According to r²SCAN, PbTl₂HgBr₄ in C2/m (-2.25% biaxial strain in the (010) plane, other dimensions held) (remark: without LO-TO splitting) has a highest optical phonon frequency at Γ of 134 cm^-1. According to PBEsol, HgCd₃Te₄ in R3m (+2.25% uniaxial strain along [1-100], other dimensions held) (remark: doubtful: differences from other cells or methods may come from unequal k-meshes, smearings or other settings; without LO-TO splitting) has a highest optical phonon frequency at Γ of 150 cm^-1.